First-principles data

According to r2SCAN on HSE06 geometries, Sc_Hf–N_O in o-hafnia (space group Pca2₁, no. 29) (charge +3, spin 1/2, on the O site with 3 Hf at a mean 2.10 Å, about C1 symmetry, nucleus: Sc with 6 O at 1.96 to 2.27 Å and 1 N at 2.29 Å, part of the defect, 2.29 Å from the atom with the most spin) (remark: not checked against measurements; the electron may be partly the host's own) has a quadrupole coupling eQVzz/h of ⁴⁵Sc of -32.6 MHz.